Computed values

## C18H17N3O2 (P-1)
r²SCAN+rVV10 results
calculated lowest direct bandgap: 2.30 eV

## RbNaTiBr$_6$ (P312)
r²SCAN+rVV10 results
Rb 4p electron count per atom (filled states): 6.0
occupied Rb 4p band centre relative to the VBM: -9.08 eV
Ti 3d electron count per atom (filled states): 2.5
Br 4p electron count per atom (filled states): 5.5
occupied Br 4p band centre relative to the VBM: -1.26 eV

## Cu$_2$Sn (Fd-3m)
DFT (r2SCAN) results
Cu–Cu nearest-neighbor distance: 2.53 angstrom
Cu–Sn nearest-neighbor distance: 2.97 angstrom

## CaCu2ZnSi (Imm2)
DFT (r2SCAN) results
imaginary dielectric function ε$_2$ (interband only) at 3 eV: 9.9
imaginary dielectric function ε$_2$ (interband only) at 5 eV: 6.5

## NaAlTeS (Cc)
r²SCAN+rVV10 shifted to the HSE06 gap results
direct absorption edge (α = 1 μm⁻¹): 3.89 eV
calculated E$_{onset}$ − E$_g$: 0.23 eV
direct absorption edge (α = 10 μm⁻¹): 4.25 eV
direct optical absorption coefficient α at λ = 589 nm: 0.00 per μm
ideal solar cell efficiency for a 0.5 μm thick absorber with direct absorption only: 0.2 %

## PtCu$_4$Zn$_4$ (I4/mmm)
DFT (r2SCAN) results
ρλ figure of merit along the worst transport axis: 8.70 ×10⁻¹⁶ Ω m²

## Cs$_2$TlTaO$_4$ (Imm2)
r²SCAN shifted to the HSE06 gap results
refractive index n (λ → ∞): 1.83
high-frequency dielectric constant: 3.36
RI at 589 nm: 1.87
long-wavelength birefringence: 0.012
Δn at 589 nm: 0.016
Abbe no.: 29

## Fr$_2$SnP$_2$ (Ibam)
r²SCAN+rVV10 results
Sn–P nearest-neighbor distance: 2.55 angstrom
Fr–P nearest-neighbor distance: 3.73 angstrom

## Ca$_2$Cu$_2$O$_5$ (Pna2$_1$)
DFT (r2SCAN) results
bulk elastic modulus: 70 GPa

## Sr2MgAs2 (Ibam)
r²SCAN+rVV10 results
VB1–VB2 splitting: 0.04 eV

## NiPd$_4$Ag (P4/mmm)
DFT (r2SCAN) results
intraband plasma frequency: 6.07 eV
RMS Fermi velocity: 5.89 ×10⁵ m/s
ρ·λ: 9.27 ×10⁻¹⁶ Ω m²
min. plasma freq.: 5.25 eV
maximum plasma frequency: 6.44 eV
product of resistivity and electron mean free path along the most favourable axis: 7.91 ×10⁻¹⁶ Ω m²

## Fe3NiN (Pm-3m)
DFT (r2SCAN) results
average Bader volume of Fe: 10.5 Å3
average Bader volume of Ni: 13.7 Å3
average Bader volume of N: 8.2 Å3

## PtC$_4$N$_2$H$_{16}$Cl$_6$ (Immm)
r²SCAN+rVV10 results
N–H nearest-neighbor distance: 1.03 angstrom
H–C nearest-neighbor distance: 1.09 angstrom
Pt–Cl nearest-neighbor distance: 2.33 angstrom

## C9H14BrCl3 (P-1)
r²SCAN+rVV10 results
conduction-band effective mass: 4.80 m_e

## Sc$_3$TiZn$_4$ (P4/mmm)
DFT (r2SCAN) results
3d-projected local density of states at the Fermi level per eV per scandium atom: 1.04
3d-projected local density of states at the Fermi level per eV per titanium atom: 0.67
3d-projected local density of states at the Fermi level per eV per zinc atom: 0.015

## Mn3S4 (P-1)
DFT (r2SCAN) results
calculated lowest direct bandgap: 0.53 eV

## Hf$_2$TaFe$_3$ (P4/mmm)
r²SCAN + SOC results
magneto-crystalline anisotropy energy density K$_{MCA}$: 2.16 MJ/m³
magnetic anisotropy energy (MAE): 0.41 meV per magnetic atom

## Sc(NH$_3$)(NH$_2$)F$_2$ (P2$_1$/c)
r²SCAN+rVV10 results
calculated E$_{gap}$: 5.4 eV

## Y2Au3Sn2 (R-3m)
DFT (r2SCAN) results
colour parameter L*: 81
CIELAB a*: 0.00
CIELAB b*: 3
chroma C*: 3

## C$_{10}$H$_8$Cl$_2$N$_2$O$_3$S$_2$Sb$_2$ (P-1)
r²SCAN+rVV10 results
atomic volume: 14 Å³/atom

## Sc$_{13}$Zr$_3$ (Amm2)
DFT (r2SCAN) results
μ_0M_s: 0.20 T
spin polarisation P(E$_F$): 9 %

## Pr$_2$Al$_3$Ge$_4$ (Cmce)
DFT (r2SCAN) results
intraband plasma frequency: 3.47 eV
RMS Fermi velocity: 6.29 ×10⁵ m/s
ρ·λ: 29.0 ×10⁻¹⁶ Ω m²
min. plasma freq.: 2.13 eV
maximum plasma frequency: 4.81 eV
product of resistivity and electron mean free path along the most favourable axis: 18.8 ×10⁻¹⁶ Ω m²

## Ba$_3$Zr$_2$S$_6$ (R-3c)
r²SCAN+rVV10 results
colour parameter L*: 48
CIELAB a*: -1
CIELAB b*: -8
chroma C*: 8

## V$_6$Mn$_5$Ga (Immm)
DFT (r2SCAN) results
ρλ figure of merit along the worst transport axis: 19.8 ×10⁻¹⁶ Ω m²
charge-current spin polarization P$_j$: -56 %